Relaxed structures from a DFT study of the reaction TiBr4* → TiBr3* + Br* on Si-terminated C54-TiSi2(111) precovered with 5.9 I per nm²

They can include metastable forms and reference structures, such as a clean host or a free molecule. Learned potentials proposed many of the starting structures, and made any amorphous part.

A slab (I8Si48Ti24), relaxed in rev-vdW-DF2 with the first 30 atoms held:
80
Lattice="11.8869 0 0 -3.2621 11.4608 0 0 0 27.5" pbc="T T F"
Si 0.07 2.651 6
Si 6.014 2.651 6
Si 2.945 6.471 6
Si 8.889 6.471 6
Si -0.123 10.292 6
Si 5.82 10.292 6
Si 3.042 1.896 6.934
Si 8.986 1.896 6.934
Si -0.026 5.716 6.934
Si 5.917 5.716 6.934
Si 2.849 9.536 6.934
Si 8.792 9.536 6.934
Ti 5.072 0.384 7.256
Ti 11.016 0.384 7.256
Ti 2.004 4.204 7.256
Ti 7.947 4.204 7.256
Ti -1.065 8.024 7.256
Ti 4.879 8.024 7.256
Ti -0.968 3.448 8.19
Ti 4.975 3.448 8.19
Ti 1.907 7.269 8.19
Ti 7.85 7.269 8.19
Ti -1.162 11.089 8.19
Ti 4.782 11.089 8.19
Si 1.062 1.936 8.512
Si 7.005 1.936 8.512
Si 3.937 5.757 8.512
Si 9.88 5.757 8.512
Si 0.868 9.577 8.512
Si 6.812 9.577 8.512
Si 3.982 1.185 9.445
Si 9.934 1.226 9.441
Si 0.887 5.026 9.441
Si 6.858 5.047 9.434
Si 3.785 8.846 9.43
Si -2.17 8.864 9.437
Si 2.891 3.442 9.699
Si 8.85 3.468 9.733
Si -0.18 7.3 9.724
Si 5.796 7.291 9.723
Si 2.726 11.087 9.686
Si 8.666 11.108 9.746
Si 2.847 6.54 10.487
Si 5.716 10.355 10.528
Si -0.021 2.671 10.607
Si 5.935 2.721 10.555
Si 8.793 6.489 10.599
Si -0.228 10.284 10.62
Ti 2.019 1.132 11.1
Ti 7.936 1.171 11.06
Ti -1.061 4.965 11.144
Ti 4.858 4.996 11.059
Ti 1.848 8.808 11.118
Ti 7.748 8.791 11.133
Ti 4.959 0.327 11.856
Ti 10.933 0.475 11.999
Ti 1.931 4.142 11.969
Ti 7.792 4.254 11.993
Ti -1.151 8.037 11.988
Ti 4.774 8.053 11.989
Si 9.777 2.729 12.142
Si 6.739 6.529 12.143
Si 3.958 2.65 12.228
Si 0.852 6.487 12.226
Si -2.244 10.35 12.192
Si 3.745 10.376 12.197
Si 3.181 6.233 12.827
Si 6.31 2.227 12.892
Si 6.076 10.076 12.881
Si -0.013 2.961 13.187
Si 8.889 6.666 13.165
Si -0.134 10.637 13.214
I 0.157 7.558 14.577
I 3.085 3.552 14.658
I 7.277 3.655 14.81
I 7.148 11.328 14.849
I 4.348 7.48 14.857
I -0.63 3.52 15.615
I 8.361 7.156 15.641
I -0.557 11.187 15.673
